formula  symmetry  system  theory  result
Ag₃Cu₈AuO₆  C2/m  -  derived from AMSET without the carriers' screening of phonons (r2SCAN's bands fitted to HSE06's, with spin-orbit coupling), and from the phonons' Boltzmann equation (r2SCAN+U)  peak figure of merit with electrons at 600 K for the lattice scaled from 300 K 0.47
Ga₆TeSe₄S₄  Pmmn  -  HSE06+D3  formation energy -0.65 eV per atom
MgZn2P2  P-3m1  temperature: 300  DFT (r2SCAN)  lattice thermal conductivity along c at 300 K by the Boltzmann equation in r2SCAN 2.61 W/(m K)
Li₅Ir₄H  P6₃/mmc  -  r2SCAN+rVV10  volume 12.0 Å³ per atom
AgScS₂  P3m1  element: Ag  r2SCAN+rVV10, harmonic  root-mean-square displacement of Ag along one axis at 298 K by r2SCAN with dispersion forces 0.242 Å
Sc₅Se₄S₂  C2/m  -  DFT (r2SCAN)  density 4.37 g/cm³; energy above competing phases 2 meV/atom; cohesive energy 5.32 eV/atom; states at Fermi level 0.43 per eV per atom
Mo₂IrB₃  Cmcm  -  r2SCAN+rVV10  calculated band gap 0.00 eV
BaPd5Sb4  C2/m  -  DFT (r2SCAN)  shear modulus 16 GPa; Young's modulus 45 GPa
CdBe₄Te₅  Pma2  spin-unpolarized  r2SCAN+rVV10  volume 24.6 Å³ per atom
α-arsenic(III) telluride  C2/m  temperature: 300, carriers: holes, doping: 19  phonons at Γ and the response to a field (r2SCAN+rVV10)  static permittivity, as AMSET was given it 90.3; polar phonon's effective energy 16 meV
half-Heusler ScNiBi (100) surface  F-43m  spin-unpolarized  DFT (r2SCAN)  surface energy 1.33 J/m²
Pt₂TiO₆  P4₂/mnm  temperature: 300  Boltzmann equation in r2SCAN+U  mean lattice thermal conductivity in r2SCAN+U at 300 K 30.0 W/(m K); lattice thermal conductivity in its worst direction at 300 K by the Boltzmann equation in r2SCAN+U 26.74 W/(m K); ratio of the best direction's lattice thermal conductivity to the worst's at 300 K by the Boltzmann equation in r2SCAN+U 1.37; mean width of the phonons, as a share of their frequency, at 300 K by the Boltzmann equation in r2SCAN+U 0.76 %; share of the lattice thermal conductivity that is tunnelling between modes at 300 K by the Boltzmann equation in r2SCAN+U 1.13 %